DFT results

At the r2SCAN+rVV10 level, Lu2SiO5(10-1) with a CaSe(100) overlayer shows a work of separation of 0.577 J/m², a shortest distance across of 2.28 Å and an interface dipole of -0.525 eV.

At the r2SCAN+rVV10 level, R-3m RbNdO2(10-14) on P4mm BaTiO3(110) shows a work of separation of 0.639 J/m², a shortest distance across of 2.39 Å and an interface dipole of -1.21 eV.

According to r2SCAN+rVV10, NaBr(110) with an ErAuSn(110) overlayer, coincidence cell 2 has a work of separation of 0.645 J/m², a shortest distance across of 2.72 Å and an interface dipole of 1.10 eV.

At the r2SCAN+rVV10 level, SnS(100) with a Ti2AlC(0001) overlayer (remark: this method failed a lab check: work of separation) shows a work of separation of 3.32 J/m².

At the r2SCAN+rVV10 level, CaPtF6(01-12) with a Ru4Si3(010) overlayer (remark: this method failed a lab check: work of separation) shows a work of separation of 0.812 J/m².

According to r2SCAN+rVV10, PdTe2(0001) with a Ni3Sn4(20-1) overlayer has a work of separation of 1.25 J/m², a shortest distance across of 2.52 Å and a contact potential of -0.458 eV.

According to r2SCAN+rVV10, Pm-3m ZrRu(110) on R-3c GaBO3(10-11) (remark: this method failed a lab check: work of separation) has a work of separation of 2.55 J/m².

According to r2SCAN+rVV10, LuIr2(111) with a Ti2AlN(0001) overlayer has a work of separation of 5.75 J/m², a shortest distance across of 2.61 Å and a contact potential of -0.599 eV.

According to r2SCAN+rVV10, body-centered cubic W(110) with a hexagonal YSi2(10-11) overlayer has a work of separation of 3.77 J/m², a shortest distance across of 2.47 Å and a contact potential of -0.775 eV.

At the r2SCAN+rVV10 level, I4/mmm Na4OI2(001) on Pbcm TlF(100) shows a work of separation of 0.184 J/m², a shortest distance across of 3.68 Å and an interface dipole of -0.163 eV.

At the r2SCAN+rVV10 level, P4/mmm MnIr(110) on R-3 CrGeTe3(0001) (remark: this method failed a lab check: work of separation) shows a work of separation of 1.92 J/m².

According to r2SCAN+rVV10, I4/mmm Ba2PbO4(001) on Pm-3m KHgF3(110) has a work of separation of 1.12 J/m², a shortest distance across of 2.04 Å and an interface dipole of -2.04 eV.